Calculations on SiHOH* dissociation into OH* and SiH* on Mo(110) with harmonic transition-state theory on r²SCAN+rVV10//rev-vdW-DF2 (remark: the same calculation in rev-vdW-DF2 missed its lab check on barriers) yield a decadic logarithm of the forward rate coefficient in s⁻¹ at 200 °C of 4.2, a decadic logarithm of the forward rate coefficient in s⁻¹ at 300 °C of 5.6, a decadic logarithm of the forward rate coefficient in s⁻¹ at 400 °C of 6.5 and a log10(k_rev/s⁻¹) at 300 °C, per site at unit coverages of 3.3. With harmonic transition-state theory on RPBE//rev-vdW-DF2, we obtain for the reaction Ru(dmbd)* → Ru(CH3C(CH)C(CH2)CH3)* + H* on Ru(10-15) (dmbd: 2,3-dimethylbutadiene) a decadic logarithm of the forward rate coefficient in s⁻¹ at 200 °C of 6.4, a decadic logarithm of the forward rate coefficient in s⁻¹ at 300 °C of 7.6, a decadic logarithm of the forward rate coefficient in s⁻¹ at 400 °C of 8.5 and a log10(k_rev/s⁻¹) at 300 °C, per site at unit coverages of 5.4.